Simulation summary

When Ce2KCl6 [C2/c] is calculated with r2SCAN+U, the net moment is 0.00 μB/atom. When Zr4YO9 [P1] is calculated with DFT (r2SCAN), the mean electron mass is 3.00 m_e. When Zr3Ba4O10 [I4/mmm] is calculated with DFT (r2SCAN), the bulk modulus is 138 GPa. When Sc4Y2S9 [P-3c1] is calculated with DFT (r2SCAN), the field gradient Vzz (Y) is 1.68 ×10²¹ V/m² and the field gradient's asymmetry (Y) is 0.00. When CoAt2 [I-42d] is calculated with DFT (r2SCAN), the mean spins with what they induce (Co) is 2.84 μB. When NiPt2 [Pnma] is calculated with DFT (r2SCAN), the states at the Fermi level is 0.89 per eV per atom. When Mn4CoO8 [R-3m] is calculated with r2SCAN+U, the calculated least direct gap is 1.39 eV. We ran DFT (r2SCAN) on the 119Sn Mössbauer resonance in SnNbTa14 [Cmmm] and found that its isomer shift against CaSnO3 or SnO2 (Sn) is 1.32 mm/s, its quadrupole splitting (Sn) is 0.33 mm/s, its field gradient Vzz (Sn) is -3.44 ×10²¹ V/m² and its field gradient's asymmetry (Sn) is 0.97. We ran DFT (r2SCAN) on AgCu2SnF8 [C2/m] and found that its magnetisation is 0.069 T and its spin polarisation at Fermi level is -100 %. We ran hybrid DFT (HSE06) on LiLa2FeO6 [R-3] and found that its calculated band gap is 2.67 eV. When NbKF6 [P42/mcm] is calculated with DFT (r2SCAN), the mean electron mass is 40.00 m_e. We ran DFT (r2SCAN) on BiAu2 [Fd-3m] and found that its elastic constant (C11) is 137 GPa, its elastic constant (C12) is 97.9 GPa and its elastic constant (C44) is 25.5 GPa.